{"compound": "cubic MgHfAg2", "space_group": "Fm-3m", "method": "LDA", "remark": "without LO-TO splitting", "highest Γ-point phonon frequency [cm-1]": 246}
{"compound": "cubic Ru2Si", "space_group": "Fm-3m", "method": "CHGNet 0.3.0 (machine-learned potential)", "remark": "without LO-TO splitting", "highest Γ-point phonon frequency [cm-1]": 251}